{"compound": "AlGe", "space_group": "P-1", "method": "r2SCAN", "ΔEf [eV/atom]": 0.05}
{"compound": "Mg6NiC3", "space_group": "Ia-3, #206", "method": "r2SCAN", "ΔEf [eV/atom]": 0.56}
{"compound": "Hf2IrAl3", "space_group": "P21/m", "method": "r2SCAN", "ΔEf [eV/atom]": -0.68}
{"compound": "PbCuCrS3", "space_group": "Pnma, #62", "method": "r2SCAN+rVV10", "ΔEf [eV/atom]": -0.70}
{"compound": "BiScO4", "space_group": "P2/c, #13", "method": "r2SCAN+rVV10", "ΔEf [eV/atom]": -2.21}
{"compound": "Sr2RuC18H18Br6", "space_group": "P-3, #147", "method": "r2SCAN+rVV10", "ΔEf [eV/atom]": -0.41}
{"compound": "Ga2Al3SeI8Br", "space_group": "P1", "method": "r2SCAN", "ΔEf [eV/atom]": -0.73}
{"compound": "HgTaO3", "space_group": "P-4c2, #116", "method": "r2SCAN", "ΔEf [eV/atom]": -2.31}
{"compound": "Sr4LaPt2", "space_group": "C2/c, #15", "method": "r2SCAN", "ΔEf [eV/atom]": -0.68}
{"compound": "AlRhSe3", "space_group": "R3m, #160", "method": "r2SCAN+rVV10", "ΔEf [eV/atom]": -0.71}
{"compound": "delafossite LuAgO2", "space_group": "R-3m, #166", "method": "r2SCANh", "ΔEf [eV/atom]": -2.49}
{"compound": "Y2GaP", "space_group": "Cmcm, #63", "method": "r2SCAN", "ΔEf [eV/atom]": -1.31}
{"compound": "NaNbSiO5", "space_group": "Pna2_1, #33", "method": "r2SCAN", "ΔEf [eV/atom]": -2.81}
{"compound": "Ag6Mg7Al4Se16", "space_group": "I-43m", "method": "r2SCAN+rVV10", "ΔEf [eV/atom]": -0.91}
{"compound": "Ag2CuO4", "space_group": "P-1, #2", "method": "r2SCAN+U", "ΔEf [eV/atom]": -0.22}
{"compound": "K2PrSbS4", "space_group": "C2, #5", "method": "r2SCAN+rVV10", "ΔEf [eV/atom]": -1.48}
{"compound": "HgV2O6", "space_group": "Cmce, #64", "method": "r2SCAN+D4", "ΔEf [eV/atom]": -2.07}
{"compound": "NaBiP2Se6", "space_group": "P2_1, #4", "method": "r2SCAN", "ΔEf [eV/atom]": -0.44}
{"compound": "LuPb3", "space_group": "Pm-3m", "method": "r2SCAN", "ΔEf [eV/atom]": -0.22}
{"compound": "Ti3O5", "space_group": "C2/m, #12", "system": "no spin", "method": "r2SCAN", "ΔEf [eV/atom]": -3.21, "experiment": "Ti3O5 (C2/m): formation enthalpy = -2459.4 kJ/mol (298 K)"}
{"compound": "LiScP2S6", "space_group": "P-31c, #163", "method": "HSE06+D3", "ΔEf [eV/atom]": -1.02}
{"compound": "Nb3Tc2Ru2Zn2", "space_group": "I4/mmm, #139", "method": "PBEsol", "ΔEf [eV/atom]": -0.27}
{"compound": "Cs4AgNi2AuO8", "space_group": "Cm", "method": "r2SCAN+U", "ΔEf [eV/atom]": -1.07}
{"compound": "GeTe3O8", "space_group": "Ia-3, #206", "method": "r2SCAN", "ΔEf [eV/atom]": -1.23}
{"compound": "V2Mo2H", "space_group": "P-4m2, #115", "method": "r2SCAN", "ΔEf [eV/atom]": -0.14}
{"compound": "La2AlI3", "space_group": "P4/nmm", "method": "r2SCAN", "ΔEf [eV/atom]": -1.25}
{"compound": "Cs4MgCd2BeAu4Te8", "space_group": "C222, #21", "method": "r2SCANh", "ΔEf [eV/atom]": -0.78}
{"compound": "GeTe", "space_group": "P6_3mc, #186", "method": "r2SCAN+rVV10", "ΔEf [eV/atom]": 0.16, "experiment": "GeTe (R3m): formation enthalpy = -33.5 kJ/mol"}
{"compound": "KTiAs", "space_group": "P4/nmm, #129", "method": "r2SCAN", "ΔEf [eV/atom]": -0.71}
{"compound": "ThPo2Te3", "space_group": "Cmcm, #63", "method": "r2SCAN+D4", "ΔEf [eV/atom]": -0.68}
{"compound": "Cd2GeTe4", "space_group": "I-4, #82", "method": "r2SCAN+rVV10", "ΔEf [eV/atom]": -0.31}
{"compound": "KBaSr2Bi4O12", "space_group": "P1", "method": "r2SCAN", "ΔEf [eV/atom]": -1.81}